Crystal	Symmetry	Functional	Result
BaZnGeSe4	Ama2	r2SCAN+rVV10	u_rms(Ge) along a at 298 K 0.113 Å; rms displacement of Ge along the b axis at 298 K 0.111 Å; u_rms of Ge along c at 298 K 0.094 Å; u_rms(Se) along a at 298 K 0.118 Å; rms displacement of Se along the b axis at 298 K 0.119 Å; u_rms of Se along c at 298 K 0.114 Å
orthorhombic CaAuAl	Pnma	r2SCAN meta-GGA	u_rms(Al) along a at 298 K 0.103 Å; rms displacement of Al along the b axis at 298 K 0.097 Å; u_rms of Al along c at 298 K 0.094 Å
hexagonal LiNdSn	P63mc	r2SCAN meta-GGA	u_rms of Li along c at 298 K 0.214 Å; root-mean-square displacement of lithium perpendicular to the c axis at 298 K 0.109 Å; u_rms of Nd along c at 298 K 0.084 Å; root-mean-square displacement of neodymium perpendicular to the c axis at 298 K 0.099 Å; u_rms of Sn along c at 298 K 0.104 Å; root-mean-square displacement of tin perpendicular to the c axis at 298 K 0.084 Å
orthorhombic cobalt hydrogencyanamide (CoC2N4H2)	Pnnm	r2SCAN meta-GGA	u_rms(N) along a at 298 K 0.124 Å; rms displacement of N along the b axis at 298 K 0.100 Å; u_rms of N along c at 298 K 0.139 Å; u_rms(H) along a at 298 K 0.163 Å; rms displacement of H along the b axis at 298 K 0.129 Å; u_rms of H along c at 298 K 0.215 Å
h-ZrRuP	P-62m	r2SCAN meta-GGA	u_rms of Zr along c at 298 K 0.066 Å; root-mean-square displacement of zirconium perpendicular to the c axis at 298 K 0.062 Å; u_rms of Ru along c at 298 K 0.088 Å; root-mean-square displacement of ruthenium perpendicular to the c axis at 298 K 0.058 Å; u_rms of P along c at 298 K 0.062 Å; root-mean-square displacement of phosphorus perpendicular to the c axis at 298 K 0.069 Å
Ca2TaWO6	R3	r2SCAN+U	u_rms of O along c at 298 K 0.100 Å; root-mean-square displacement of oxygen perpendicular to the c axis at 298 K 0.085 Å
orthorhombic SrLaAgS3	Pnma	r2SCAN+rVV10	u_rms(La) along a at 298 K 0.084 Å; rms displacement of La along the b axis at 298 K 0.080 Å; u_rms of La along c at 298 K 0.107 Å; u_rms(S) along a at 298 K 0.102 Å; rms displacement of S along the b axis at 298 K 0.097 Å; u_rms of S along c at 298 K 0.100 Å
triclinic AgSbP2S6	P-1	r2SCAN+rVV10	u_rms(P) along a at 298 K 0.103 Å; rms displacement of P along the b axis at 298 K 0.110 Å; u_rms of P along c at 298 K 0.106 Å; u_rms(S) along a at 298 K 0.120 Å; rms displacement of S along the b axis at 298 K 0.129 Å; u_rms of S along c at 298 K 0.126 Å
hexagonal CuAuGa2O4	P-6m2	r2SCAN meta-GGA	u_rms of O along c at 298 K 0.065 Å; root-mean-square displacement of oxygen perpendicular to the c axis at 298 K 0.071 Å
orthorhombic KGeON	Pca21	r2SCAN meta-GGA	u_rms(K) along a at 298 K 0.134 Å; rms displacement of K along the b axis at 298 K 0.108 Å; u_rms of K along c at 298 K 0.101 Å; u_rms(Ge) along a at 298 K 0.065 Å; rms displacement of Ge along the b axis at 298 K 0.072 Å; u_rms of Ge along c at 298 K 0.060 Å
Na4CoTeO6	P2/c	r2SCAN+U	u_rms(Na) along a at 298 K 0.112 Å; rms displacement of Na along the b axis at 298 K 0.103 Å; u_rms of Na along c at 298 K 0.116 Å; u_rms(Co) along a at 298 K 0.079 Å; rms displacement of Co along the b axis at 298 K 0.070 Å; u_rms of Co along c at 298 K 0.074 Å
monoclinic Sr2ZnPN	P21/m	r2SCAN meta-GGA	u_rms(P) along a at 298 K 0.093 Å; rms displacement of P along the b axis at 298 K 0.080 Å; u_rms of P along c at 298 K 0.109 Å; u_rms(N) along a at 298 K 0.084 Å; rms displacement of N along the b axis at 298 K 0.093 Å; u_rms of N along c at 298 K 0.102 Å
rhombohedral Ni2FeNbO6	R3	r2SCAN+U	u_rms of O along c at 298 K 0.076 Å; root-mean-square displacement of oxygen perpendicular to the c axis at 298 K 0.071 Å
triclinic CsSnS3	P-1	r2SCAN+rVV10	u_rms(Cs) along a at 298 K 0.156 Å; rms displacement of Cs along the b axis at 298 K 0.193 Å; u_rms of Cs along c at 298 K 0.200 Å; u_rms(Sn) along a at 298 K 0.103 Å; rms displacement of Sn along the b axis at 298 K 0.175 Å; u_rms of Sn along c at 298 K 0.123 Å
hexagonal La3AlVSe7	P63	r2SCAN+rVV10	u_rms of La along c at 298 K 0.104 Å; root-mean-square displacement of lanthanum perpendicular to the c axis at 298 K 0.096 Å; u_rms of Al along c at 298 K 0.087 Å; root-mean-square displacement of aluminum perpendicular to the c axis at 298 K 0.103 Å; u_rms of V along c at 298 K 0.093 Å; root-mean-square displacement of vanadium perpendicular to the c axis at 298 K 0.088 Å
monoclinic lithium trihydrogen selenite (Li(H2SeO3)(HSeO3))	Pc	r2SCAN meta-GGA	u_rms(Li) along a at 298 K 0.129 Å; rms displacement of Li along the b axis at 298 K 0.165 Å; u_rms of Li along c at 298 K 0.137 Å; u_rms(H) along a at 298 K 0.166 Å; rms displacement of H along the b axis at 298 K 0.168 Å; u_rms of H along c at 298 K 0.152 Å